- the reaction CH3CH2OH* → CH3CHOH* + H* on Ru(0001) precovered with 1.9 (Cp) per nm², 1.59 nm² cell: r2SCAN+rVV10//rev-vdW-DF2 (remark: the same calculation in rev-vdW-DF2 missed its lab check on clean surfaces' barriers) activation barrier from the adsorbed reactant 0.71 eV, reverse activation barrier from the separately adsorbed products 0.89 eV
- a 4-atom Co cluster on bare RuAl(110), lowest form found, unreacted with the surface: r2SCAN+rVV10 (remark: this method missed its lab check; a larger cell may hold a lower, longer shape; the program warned about an electronic state; the slab's magnetism may be an artefact) binding energy per atom against isolated adatoms (positive if bound) 0.27 eV, energy to detach one atom as an isolated adatom 0.63 eV, binding energy per atom against free atoms (positive if bound) 4.27 eV, energy to split into adsorbed clusters of 2 and 2 atoms 1.17 eV
- cubic diamond (C), C–Ge complex (C_i–Ge_C), charge +1, spin 1/2, about C1 symmetry, nucleus: Ge with 4 C at 1.78 to 1.82 Å, part of the defect, 2.38 Å from the atom with the most spin: PBEsol on HSE06 geometries quadrupole coupling eQVzz/h of ⁷³Ge -30.1 MHz, net spin on the atom (in its Voronoi cell) 0.012 electrons
- As2Se3 (amorphous), reaction As-As + H2 → As-H + H-As of one molecule with one As-As bond, at one 2.51 Å bond picked for a low transition state and as typical, with the attacked As bonded to 1 Se and 2 As, and the leaving As to 2 Se and 1 As at angles of 89° and 107° to the bond: r2SCAN+rVV10 (remark: this method missed its lab check on reaction energies; a learned potential made the glass) free energy of reaction (each gas at 1 bar, 25 °C) 1.06 eV, free energy of reaction (each gas at 1 bar, 400 °C) 1.52 eV, free energy of reaction (each gas at 1 bar, 900 °C) 2.12 eV
- a shorted capacitor of polar (Pca21) ZrO2 (111) between Ru(0001) electrodes, 6 cation planes thick, hcp Ru strained to fit the film, abrupt single-domain model, polarization counted from cubic fluorite, with 1/2 O removed and 1/2 F added for each outermost cation at its top interface, at the bottom electrode: LDA on r2SCAN+rVV10 geometries (remark: the same calculation in r2SCAN+rVV10 missed its lab check; includes any change in the interface's bonding) change in the electron barrier on polarization switching (pointing away from the electrode minus toward it) -0.24 eV
- pristine tungsten (110) substrate, C atom (in C5H5Co; bonded to H, 2 C and Co; one of 5 alike) of the adsorbed product of the step Co(C5H5)(CO)* → Co(C5H5)* + CO* (earlier: CoCp(CO)2 dissociates at its bond to CO), coverage 0.88 per nm²: RPBE ΔSCF on r2SCAN+rVV10 geometries (remark: its lab check passed, but had no case like this; the product may have lower forms) core-level C 1s binding energy (from the Fermi level, calibrated to one measured line) 284.22 eV
- the gas-phase protolysis GeH4 + (CH3)2NNH2 → GeH3NHN(CH3)2 + H2: r2SCAN-D4//ωB97X-D3(BJ) reaction enthalpy at 298 K 7.9 kJ/mol
- HfI3 adsorbed on Hf/N-terminated HfN(100): detailed balance with unit sticking on rev-vdW-DF2 (remark: this method missed its lab check on binding energies) log10 of the desorption rate constant in s⁻¹ (200 °C) -29.8, log10 of the desorption rate constant in s⁻¹ (300 °C) -21.5, log10 of the desorption rate constant in s⁻¹ (400 °C) -15.6